With optB88-vdW on rev-vdW-DF2 geometries, we obtain for an ordered monolayer of the alkyne C14H26 (R-C≡CH → RCC* + ½ H2, R = dodecyl) on clean Ta(110) (packing density 4.35 molecules/nm², 1 per supercell) (remark: not checked against measurements; noisy by about 0.05 eV) a work function of the unfunctionalized surface of 4.99 eV. With optB88-vdW on rev-vdW-DF2 geometries, we obtain for an ordered monolayer of the amine C8H19N (R-NH2 → RNH2*, R = octyl) on clean (110) facet of RuO2 (packing density 3.4 molecules/nm², 2 per supercell) (remark: not checked against measurements; r2SCAN+rVV10's magnetism here may be an artefact; noisy by about 0.05 eV) a work function of the unfunctionalized surface of 5.75 eV. Calculations on an ordered monolayer of the sulfonic acid C10H5F17O3S (R-SO3H → RSO3* + ½ H2, R = 1H,1H,2H,2H-perfluorodecyl) on bare Al(111) (2.42 molecules per nm², 1 per cell) with r2SCAN+rVV10 on rev-vdW-DF2 geometries (remark: not checked against measurements) yield a work function of the unfunctionalized surface of 4.18 eV. With BEEF-vdW on rev-vdW-DF2 geometries, we obtain for an ordered monolayer of the carboxylic acid C13H26O2 (R-COOH → RCOO* + ½ H2, R = dodecyl) on bare Ir(111) (4.49 molecules per nm², 2 per cell) (remark: not checked against measurements) a work function of the unfunctionalized surface of 5.72 eV. Calculations on an ordered monolayer of the alkyne C10H18 (R-C≡CH → RCC* + ½ H2, R = octyl) on clean (110) facet of RuAl (packing density 3.19 molecules/nm², 2 per supercell) with optB88-vdW on rev-vdW-DF2 geometries (remark: not checked against measurements; r2SCAN+rVV10's magnetism here may be an artefact; noisy by about 0.05 eV) yield a work function of the unfunctionalized surface of 4.92 eV.